Calculated properties

Ia-3 La2O3(110) on F-43m GaN(110) / r2SCAN+rVV10 / separation work 1.35 J/m2 / shortest nearest-neighbor distance across the interface 1.89 angstrom / interface dipole (ID) -2.50 eV
Ti8C5(0001)/BaCO3(100) contact, lattice match 2 / r2SCAN+rVV10 with HSE06 band edges (remark: this method failed a lab check: a barrier's change between two metals on one substrate) / Schottky barrier Φ_n 2.23 eV / Schottky barrier Φ_p 4.04 eV
HfSe3(001) with a Cd(0001) overlayer / r2SCAN+rVV10 / shortest nearest-neighbor distance across the interface 2.86 angstrom / interface dipole (ID) -1.39 eV
NbC(100)/ML ZrNCl / r2SCAN+rVV10 / rigid work of separation 0.614 J/m2 / out-of-plane spacing between the 2D layer and the electrode 2.94 angstrom / contact work function 3.68 eV / vacuum level shift on adding the 2D layer 0.987 eV
GaTa4C3 in P63/mmc, #194 / the RPA on formation and cohesion (on r2SCAN's orbitals) / formation energy in the random phase approximation -0.70 eV atom⁻¹ / E_coh (RPA) 7.74 eV atom⁻¹
AlP0.375As0.625/Ga0.1875Al0.8125As, pseudomorphic on GaAs(001) / HSE06+SOC / conduction band offset (Ga0.1875Al0.8125As relative to AlP0.375As0.625) 0.269 eV / valence band offset (AlP0.375As0.625 relative to Ga0.1875Al0.8125As) -0.237 eV / theoretical energy gap of AlP0.375As0.625 1.93 eV / theoretical energy gap of Ga0.1875Al0.8125As 1.97 eV
Ga2AsSb(001)/CoSi interface / r2SCAN with HSE06 band edges (remark: this method failed a lab check: a barrier's change between two contacts on one III–V crystal; this method failed a lab check: a barrier's change between two nitrides or other such compounds on Si or Ge) / Schottky barrier Φ_n 0.0948 eV / Schottky barrier Φ_p 0.317 eV
AuI(001) with a Si3Ge(110) [diamond structure (100)] overlayer / r2SCAN+rVV10 / separation work 0.209 J/m2 / shortest nearest-neighbor distance across the interface 2.83 angstrom / interface dipole (ID) 0.530 eV